Simulation summary

r²SCAN + transition-state theory gives H_i in a-In-Ga-Zn-O (In:Ga:Zn = 10:1:1) (177-atom sample no. 1) (remark: a learned potential made the glass; the activation energy is too high, to judge by measurements) a log10 of the diffusion pre-exponential factor D0 in cm²/s, charge state +1, 100 to 400 °C of -0.7.